Computed values

formula	symmetry	system	theory	remark	result	measured
YMgReN4	P4_122	-	HSEsol	-	net magnetization 0.00 μB per atom	-
HgScHf2N2	P6_3/mmc	neutral vacant N site	r²SCAN	-	total magnetic moment change ΔM upon vacancy formation 0.00 μB	-
(100)-oriented NbCoSi surface	F-43m	no spin	r²SCAN	-	surface energy γ 2.98 J/m^2	-
Na6(BO4)(BO3)	P-1	(001) surface	r²SCAN	-	surface energy γ 0.51 J/m^2	-
(11-20)-oriented ZnScInSnO6 surface	R3	-	r²SCAN	-	surface energy γ 1.50 J/m^2	-
ZrW2N4	Pnnm	-	r2SCAN+rVV10	-	formation energy -1.13 eV/atom	-
Rb2ZnZrSeS3	Cm	-	HSE	-	calculated minimum direct band gap 1.88 eV; calculated energy gap including spin-orbit interaction 1.85 eV	-
LiNbO3-type MgTiO3	R3c	-	HSE	-	calculated minimum direct band gap 5.31 eV	MgTiO3 (geikielite, R-3): band gap 3.7 eV
(011)-oriented delta′-SrSiO3 surface	-	-	r²SCAN	-	surface energy γ 0.93 J/m^2	-
antifluorite Li2S	Fm-3m	-	r2SCAN+rVV10	-	formation energy -1.52 eV/atom	formation enthalpy -106.7 kcal/mol (298 K)
WRe4C3	P-6m2	-	r²SCAN	-	volume 11.2 Å³/atom	-
Ac3AlN	Pm-3m	-	r²SCAN	-	volume 30.1 Å³/atom	-
YB2C2	P4/mbm	(112) surface	r²SCAN	-	surface energy γ 1.88 J/m^2	-
WRuPd	R-3m	-	GGA-PBEsol	-	formation energy -0.01 eV/atom	-
SmTiGe	P4/nmm	-	r²SCAN	4f moments left out	net magnetization 0.15 μB per atom	-
Y3Pt4	R-3	(4-3-11) surface	r²SCAN	-	work function 3.55 eV	-
CaMg4Se4S	I4/m	-	r2SCAN+rVV10	-	volume 20.9 Å³/atom	-
Cs2PtCd	P-3m1	-	GGA-PBEsol	-	formation energy -0.07 eV/atom	-
Hf5B6	Cmmm	-	r²SCAN	-	shear modulus G 193 GPa; Young's modulus (Y) 445 GPa	-
TcPt4	R-3m	no spin	r²SCAN	-	volume 15.0 Å³/atom	-
LiCa6Co(SeO3)8	I-4	-	r2SCAN+U	-	volume 16.0 Å³/atom	-
Sr2CoMnSi2O10	P-1	-	r²SCAN	-	largest local moment 2.38 μB; μ_0M_s 0.00 T; energetic preference for ferromagnetism over the lowest-lying alternative ordering -62 meV per magnetic atom	-
Sc2IrCu	Fm-3m	-	r²SCAN	-	net magnetization 0.00 μB per atom	-
CoSn	P6/mmm	(0001) surface, slab: large	r²SCAN	-	r²SCAN adsorption energy of H -1.00 eV; r²SCAN adsorption energy of S -1.98 eV; difference in adsorption energies (H minus S) at the r²SCAN level 0.97 eV	-
(001)-oriented Cu2SeS surface	Pna2_1	-	r²SCAN	-	surface energy γ 0.45 J/m^2	-
AuScO2	P6_3/mmc	-	r²SCAN	-	density 8.24 g/cm³; cohesive energy E_c 5.71 eV/atom	-
Pb3O2(OH)2·H2O	P4_2/nmc	-	vdW-DF-cx	-	density 5.95 g/cm³; energy relative to competing phases 11 meV per atom	-
Ir2Si	P-3m1	-	r2SCAN+rVV10	-	density 16.85 g/cm³; energy relative to competing phases 170 meV per atom; cohesive energy E_c 7.05 eV/atom; DOS at the Fermi level 0.35 per eV per atom	Ir2Si (Pnma): density 17.066 g/cm³ (X-ray)
Cu3In(BO3)2	R-3	-	r²SCAN	-	shear modulus G 44 GPa; Young's modulus (Y) 118 GPa	-
CdBe4Te5	C2	-	r2SCAN+rVV10	-	volume 24.5 Å³/atom	-
Ta5CN4	P-6m2	-	r²SCAN	-	calculated bandgap 0.00 eV	-
LuGaO3	R-3	-	r²SCAN	-	calculated bandgap 4.47 eV	-